DFT results

cesium potassium palladium germanide CsKPdGe2 [No. 187] / DFT-LDA / bulk modulus B: 22 GPa
Na2RuO2Cl4 [No. 139] / MACE-MPA-0 (machine-learned potential) / frequency of the lowest Γ-point optical mode (negative values denote imaginary frequencies): -67.55 cm-1